{"compound": "β-silicon nitride", "system": "Mn at the Si position (MnSi), charge -1, spin 2, about Cs symmetry, nucleus: Si with 4 N at 1.70 to 1.74 Å, 2.99 Å from the atom with the most spin", "method": "PBEsol on HSE06 geometries", "remark": "the isotropic part lacks core polarization", "isotropic ²⁹Si hyperfine coupling a [MHz]": -6.32, "axial ²⁹Si hyperfine coupling b (A∥ = a + 2b) [MHz]": -0.77}
{"compound": "diamond cubic Si", "space_group": "Fd-3m", "system": "Co on Si's site, charge 0, spin 1/2, about C3v symmetry, nucleus: Si with 1 Co at 2.33 Å and 3 Si at 2.34 to 2.38 Å, 2.33 Å from the atom with the most spin, mean of 3 alike", "method": "r2SCAN on HSE06 geometries", "remark": "not fully relaxed; may be spin-contaminated; the isotropic part lacks core polarization", "isotropic ²⁹Si hyperfine coupling a [MHz]": 51.2, "axial ²⁹Si hyperfine coupling b (A∥ = a + 2b) [MHz]": 8.61}
{"compound": "4H-silicon carbide", "system": "O–vacancy complex (OC–VSi), 4H polytype, charge 0, spin 1, on the hexagonal site of C and the quasi-cubic site of Si, about Cs symmetry, nucleus: Si with 4 C at 1.82 to 1.92 Å, 3.67 Å from the atom with the most spin", "method": "DD-PBE0 on HSE06 geometries", "remark": "the isotropic part lacks core polarization", "isotropic ²⁹Si hyperfine coupling a [MHz]": 9.78, "axial ²⁹Si hyperfine coupling b (A∥ = a + 2b) [MHz]": 0.05}